Simulation summary

* NH2 adsorbed on Ir(111) precovered with 1.2 (Cp) per nm², 1.61 nm² cell: RPBE//rev-vdW-DF2 (remark: the same calculation in rev-vdW-DF2 missed its lab check on clean surfaces; the clean surface's cell may differ in width) coverage-induced change in adsorption energy from the clean surface (positive if weaker) 0.20 eV